[PET-OMat-S (machine-learned potential)] Co₈NbAl₂Ag (P3m1): formation energy = -0.09 eV/atom
[PBE] TaAg₂AsO₆ (R3̄): formation energy = -1.28 eV/atom
[LAK] Ni₃GeS₄O (P6̄m2) (remark: doubtful: it includes the strain energy of another functional's geometry): formation energy = -0.35 eV/atom
[r²SCAN] cubic hafnium(IV) nitride (I4̄3d): formation energy = -1.90 eV/atom
[r²SCAN] Ta₂ScK₂O₈ (P4/mmm) (remark: doubtful: it includes the strain energy of another functional's geometry): formation energy = -2.53 eV/atom
[revPBE] ordered In₀.₅GaAl₀.₅O₃ (R3): formation energy = -1.84 eV/atom
[PET-OMat-S (machine-learned potential)] Ni₃Pt₂CoFe₂ (Pmm2): formation energy = -0.15 eV/atom
[SevenNet-0 (machine-learned potential)] AuCoSi₂ (Pmn2₁) (remark: doubtful: it relaxed to a cell whose proportions differ from the given one's by over 8%): formation energy = -0.16 eV/atom
[LDA] AlSc₂N₃ (I4̄m2): formation energy = -1.85 eV/atom
[PBEsol] In₂NSb (P4/mmm): formation energy = 0.77 eV/atom
[PBE] Al₂ZnS₂Se₂ (Cmm2): formation energy = -0.93 eV/atom
[r2SCAN+rVV10] CuIr₂ (I4/mmm) (remark: doubtful: it includes the strain energy of another functional's geometry): formation energy = 0.14 eV/atom
[PBE] SnFe₃Ge (R3m): formation energy = -0.03 eV/atom
[MACE-MPA-0 (machine-learned potential)] Ni₂Pd₃Co (Amm2): formation energy = 0.08 eV/atom
[WC] Zn2SSe (R-3m): formation energy = -0.54 eV/atom
[rev-vdW-DF2] ScB₅As₆ (Amm2): formation energy = 0.46 eV/atom
[PBEsol] TlCsF₂ (P4/mmm): formation energy = -2.10 eV/atom
[LDA] GeSc2Se2Te2 (R3m): formation energy = -1.12 eV/atom
[WC] BiGa2N3 (P3m1) (remark: doubtful: it includes the strain energy of another functional's geometry): formation energy = -0.16 eV/atom
[r2SCAN+rVV10] HfZrSiTa (Pm) (remark: doubtful: it includes the strain energy of another functional's geometry): formation energy = -0.26 eV/atom
[r²SCAN] LuAuGe (P63mc): formation energy = -0.83 eV/atom
[LDA] Hg6ZnS7 (I-4m2): formation energy = -0.33 eV/atom
[PBE+D3(BJ)] LaAu₃ (P4/mmm) (remark: doubtful: it includes the strain energy of another functional's geometry): formation energy = -0.47 eV/atom
[PBEsol] ordered Sr₀.₅Ca₀.₅TiO₃ (I4̄2m): formation energy = -3.27 eV/atom